We ran r²SCAN on a (001)-oriented La2Au5Sn3 surface [P-4m2, no. 115] (slab: large) and found that its r²SCAN adsorption energy of COOH is -0.20 eV.
When Zn5In2Te8 [I-4m2] is calculated with r²SCAN+rVV10, the bulk modulus B is 41 GPa.